HSE06 on r²SCAN geometries run on amorphous InGaZnO4 of low density (5.24 g/cm³), O atom (bonded to 2 Ga and 1 Zn; to 2 Ga and 2 Zn without the defect; 2.44 Å from the defect) at an O vacancy holding two H (charge +2; as one H on metal and a hydroxyl; the missing O was bonded to 2 Ga and 1 Zn; nearest metals Ga at 1.7 Å, Ga at 1.9 Å, In at 4.0 Å, Ga at 4.0 Å and Zn at 4.2 Å) (remark: such values missed their lab check; a learned potential made the glass; the sign means little, as η is near 1) finished: ¹⁷O quadrupolar coupling constant C_Q = -4.65 MHz